Simulation summary

HfMnGa5 (P4/mmm, tetragonal) by r2SCAN -> abs(m_spin) on Mn (SOC) 2.55 μ_B
KIn2NpI6 (R3, rhombohedral) by r2SCAN+rVV10 -> abs(m_spin) on Np (SOC) 3.72 μ_B, total spin magnetization with SOC 3.89 μB per formula unit
Ba2PaPuO6 (P2_1/c, monoclinic) by r2SCAN+U -> abs(m_spin) on Pu (SOC) 4.22 μ_B
BaLaIrO6 (P312, trigonal) by r2SCAN -> abs(m_spin) on Ir (SOC) 0.70 μ_B, total spin magnetization with SOC 1.87 μB per formula unit
RbTl2UCl6 (R3, rhombohedral) by r2SCAN+U -> abs(m_spin) on U (SOC) 2.61 μ_B, total spin magnetization with SOC 2.90 μB per formula unit
Rb2Mg3NpF12 (R-3m, rhombohedral) by r2SCAN+U -> abs(m_spin) on Np (SOC) 2.51 μ_B, total spin magnetization with SOC 2.86 μB per formula unit
Rb2Ca2NpO6 (C2/m, monoclinic) by r2SCAN -> abs(m_spin) on Np (SOC) 0.95 μ_B, total spin magnetization with SOC 0.95 μB per formula unit
LiCa2NpSe4 (P2/m, monoclinic) by r2SCAN+rVV10 -> abs(m_spin) on Np (SOC) 3.57 μ_B, total spin magnetization with SOC 3.88 μB per formula unit
PbTc2O6 (R-3m) by r2SCAN -> abs(m_spin) on Tc (SOC) 0.73 μ_B
CaEuPd4Tl2 (P-6m2, hexagonal) by r2SCAN -> abs(m_spin) on Eu (SOC) 6.69 μ_B, total spin magnetization with SOC 7.01 μB per formula unit
CoNi2Pt3 (Cmmm, orthorhombic) by r2SCAN -> abs(m_spin) on Co (SOC) 2.19 μ_B, abs(m_spin) on Ni (SOC) 0.94 μ_B, abs(m_spin) on Pt (SOC) 0.37 μ_B, total spin magnetization with SOC 4.90 μB per formula unit
YbBO3 (R-3c) by r2SCAN -> abs(m_spin) on Yb (SOC) 0.86 μ_B